Simulation summary

At the PBEsol level, zinc blende beryllium sulfide (+2% strain along [001], no Poisson relaxation) (remark: without LO-TO splitting) shows a highest zone-center phonon of 563 cm-1.
According to rev-vdW-DF2, InAl3TeSe3 (space group Cm) has a volume of 28 Å³/atom.
According to vdW-DF-C09, V2TiSiC4 (space group P3m1) (lattice parameters set to TiMo2SiC4 values) has a density of states within about 0.2 eV of the Fermi level of 0.498 states/eV per atom.
At the optB88-vdW level, MoVP2 (space group Imm2) shows a volume of 14 Å³/atom.
According to N12, barium arsenide (space group P-3m1) has a highest zone-centre vibration of the computed cell of 128.1 cm⁻¹.
At the PBEsol level, hafnon (hafnium silicate) (-3% uniaxial deformation along [110]) shows an energy relative to the unstrained cell of 4.893 meV/atom and a uniaxial stress, positive in tension of -4.779 GPa.
According to MACE-MPA-0 (machine-learned potential), Sc2RhPd (space group P4/mmm) has a lowest optical phonon at the zone centre (negative if imaginary) of 96.16 cm⁻¹.
According to optB88-vdW, Pb3SnF4Br4 (space group Cm) (-0.8% uniaxial deformation along [010]) (remark: doubtful: the cells may differ in a second way, such as a distortion that only some of them made, so their differences needn't come from the stated change) has a volume of 28 Å³/atom.
According to HSE06, Al2Co3Ge (space group Cmmm) (lattice parameters set to Co3Ga2Ge values) has a magnetic moment of 0.4 μB/atom.
According to PET-OMat-S+D3(BJ) (machine-learned potential), HgCd2Be2Se5 (space group R3m) has a volume of 24 Å³/atom.
According to MACE-MPA-0 (machine-learned potential), AgPd3Zr2 (space group P4mm) has an elastic constant C44 of 59.92 GPa, a Poisson's ratio (Hill average) of 0.344, a longitudinal speed of sound in a polycrystal of 4.721 km/s, a transverse speed of sound in a polycrystal of 2.301 km/s and an elastic Debye temperature of 292.7 K.
According to PBEsol, Ba2SrZn (space group P4mm) has a resistivity at 300 K of 68 μΩ cm.
According to PET-OMat-S (machine-learned potential), germanium disulfide (space group I-42d) (at 6 GPa) has a mean lattice thermal conductivity at 300 K of 5.993 W/(m K), a lattice thermal conductivity across the c axis at 300 K of 4.756 W/(m K), a lattice thermal conductivity along the c axis at 300 K of 8.468 W/(m K) and a mean lattice thermal conductivity at 300 K with a single isotope of each element of 6.253 W/(m K).
At the AK13 level, InZnAgSe3 (space group Cm) shows an electron effective mass of 0.18 m_e.
According to r2SCAN, Ba2N2F (space group C2/c) (+1% biaxial strain parallel to (001)) has a volume of 20 Å³/atom.
At the r2SCAN level, GaAgSc (space group P-6m2) shows a lattice constant a of 4.465 Å, a lattice constant c of 3.195 Å, a density of 6.699 g/cm³, a mean distance to the nearest neighbour of 2.729 Å, a shortest distance from Ga to its first shell of neighbours of 2.578 Å and a longest distance from Ga to its first shell of neighbours of 2.578 Å.
According to rVV10, Sc2Bi2STe5 (space group R3m) (remark: without LO-TO splitting) has a highest zone-center phonon of 231 cm-1.
According to r2SCAN, Al2GaP3 (space group I-4m2) (at 1 GPa) has a lowest optical phonon at the zone centre (negative if imaginary) of 102.7 cm⁻¹, a mean lattice thermal conductivity at 300 K of 48.45 W/(m K), a lattice thermal conductivity across the c axis at 300 K of 54.48 W/(m K) and a mean lattice thermal conductivity at 300 K with a single isotope of each element of 49.61 W/(m K).
According to r2SCAN+D3(BJ), Zn3Mg3S2Se2Te2 (space group P1) (remark: doubtful) has a hole mass (harmonic mean over directions) of 0.656 m_e.
According to LDA, InCsH4 (space group F-43m) has a hole mass (harmonic mean over directions) of 0.859 m_e, a shear modulus (Hill average) of 6.92 GPa, a Young's modulus (Hill average) of 17.32 GPa, an elastic constant C11 of 30.78 GPa and an elastic constant C12 of 2.00 GPa.
According to rVV10, chromium diselenide (space group Cmcm) has a highest zone-centre vibration of the computed cell of 363.2 cm⁻¹ and a largest spin moment on one atom of 0.961 μB.
At the HSE06 level, Nb5Ta2 (space group I4/mmm) shows a lowest optical phonon at the zone centre (negative if imaginary) of 28.84 cm⁻¹.
According to r2SCAN, Bi2Pd8PtNi (space group C2/m) (at 3 GPa) has a longest distance from Ni to its first shell of neighbours of 2.828 Å and a change in volume of -1.759 %.
At the DSH level, Cs2ZnH4 (space group I4/mmm) shows a calculated band gap of 3.5 eV.